Calculated properties

| Formula | Space group | Case | Method | Result |
|---|---|---|---|---|
| ReMg6O8 | #225 | - | HSE06 | computed min. direct gap 3.30 eV |
| MoIn2O5 | #15 | - | r2SCAN+U | volume 12.7 Å^3/atom |
| AgZn2InS4 | P-3m1 | - | r2SCAN+rVV10 | volume 20.4 Å^3/atom |
| AuGeN | #12 | - | the learned potential PET-MAD, at its own relaxed structure and not DFT's | MLIP-relaxed volume 14.88 Å^3/atom; formation energy ΔE_f with structures relaxed and evaluated by a machine-learned interatomic potential -0.019 eV atom⁻¹; ΔE_MLIP vs. competing phases (all phases MLIP-relaxed) 72 meV atom⁻¹ |
| NbYF6 | #65 | - | r2SCAN | computed min. direct gap 1.54 eV |
| NbSiSe3 | #148 | - | r2SCAN | largest hopping integral in the frontier d bands 0.548 eV; spread of the on-site energies of the frontier d orbitals 0.36 eV; bandwidth W of the frontier d manifold 2.32 eV; dimensionality of the network of ions linked by large transfer integrals 2 |
| YNiSb | F-43m | - | the relaxation of a second structure type (r2SCAN) | change in DFT band gap on transformation to the ZrBeSi-type structure -0.40 eV; ΔV/V_0 (original phase → ZrBeSi-type) -0.3 % |
| Rh3B7O13Br | F-43c | - | HSE06 | volume 9.2 Å^3/atom |
| Ni2GeTe5 | R3m | - | r2SCAN+rVV10 | E_f -0.18 eV atom⁻¹ |
| Ge2MoO7 | #4 | - | r2SCAN+rVV10 | volumetric mass density 5.64 g/cm^3; signed distance to the hull of all other phases (positive above) 50 meV atom⁻¹; E_coh 5.34 eV atom⁻¹ |
| NbAl3O6 | #63 | NSP calculation | r2SCAN | volumetric mass density 4.52 g/cm^3; E_coh 6.50 eV atom⁻¹ |
| GdLiCl2 | #194 | - | r2SCAN | shear modulus μ 31 GPa; Young's modulus (Y) 75 GPa |